Within HSE06, a defect pair of calcium replacing hafnium and niobium replacing hafnium (CaHf–NbHf) in monoclinic hafnium oxide (charge 0, spin 1/2, about C1 symmetry, nucleus: Hf with 7 O at 2.04 to 2.20 Å, 2.09 Å from the atom with the most spin) (remark: this charge is never the stable one; the isotropic part lacks core polarization) is found to have a principal ¹⁷⁷Hf hyperfine value (smallest in size) of -20.2 MHz, a principal ¹⁷⁷Hf hyperfine value (middle in size) of -21.6 MHz and a principal ¹⁷⁷Hf hyperfine value (largest in size) of -23.3 MHz.

A defect pair of hafnium replacing aluminum and lithium replacing aluminum (HfAl–LiAl) in wurtzite aluminum nitride [P6<sub>3</sub>mc] (charge 0, spin 1/2, about C1 symmetry, nucleus: Hf with 5 N at 1.97 to 2.81 Å, part of the defect, 4.45 Å from the atom with the most spin) was studied in HSE06 (remark: the isotropic part lacks core polarization), where its principal ¹⁷⁷Hf hyperfine value (smallest in size) equals 0.33 MHz, its principal ¹⁷⁷Hf hyperfine value (middle in size) equals -0.70 MHz and its principal ¹⁷⁷Hf hyperfine value (largest in size) equals -0.87 MHz.

A defect pair of titanium replacing hafnium and a vacant silicon site (TiHf–VSi) in hafnium silicate [I4<sub>1</sub>/amd] (charge -3, spin 1/2, about Cs symmetry, nucleus: Hf with 8 O at 2.05 to 2.27 Å, 2.05 Å from the atom with the most spin) was studied in HSE06 (remark: the isotropic part lacks core polarization), where its principal ¹⁷⁷Hf hyperfine value (smallest in size) equals -4.74 MHz, its principal ¹⁷⁷Hf hyperfine value (middle in size) equals -12.1 MHz and its principal ¹⁷⁷Hf hyperfine value (largest in size) equals -12.4 MHz.

A defect pair of hafnium replacing silicon and zirconium replacing silicon (HfSi–ZrSi) in low quartz (silica) (charge -1, spin 1/2, about C1 symmetry, nucleus: Hf with 4 O at 1.92 to 1.95 Å, part of the defect, 3.06 Å from the atom with the most spin) was studied in HSE06 (remark: hardly checked against measurements for such a metal; a lower, rearranged state exists; the isotropic part lacks core polarization), where its principal ¹⁷⁷Hf hyperfine value (smallest in size) equals 114 MHz, its principal ¹⁷⁷Hf hyperfine value (middle in size) equals 121 MHz and its principal ¹⁷⁷Hf hyperfine value (largest in size) equals 160 MHz.

Within HSE06, a defect pair of scandium replacing hafnium and titanium replacing hafnium (ScHf–TiHf) in ordered Hf<sub>0.5</sub>Zr<sub>0.5</sub>O<sub>2</sub> [Pc] (polar orthorhombic phase, Hf and Zr in alternate (001) planes, charge 0, spin 1/2, about C1 symmetry, nucleus: Hf with 7 O at 2.02 to 2.41 Å, 4.68 Å from the atom with the most spin) (remark: hardly checked against measurements for such a metal; a lower, rearranged state exists; the isotropic part lacks core polarization) is found to have a principal ¹⁷⁷Hf hyperfine value (smallest in size) of -0.39 MHz, a principal ¹⁷⁷Hf hyperfine value (middle in size) of -0.44 MHz and a principal ¹⁷⁷Hf hyperfine value (largest in size) of 2.28 MHz.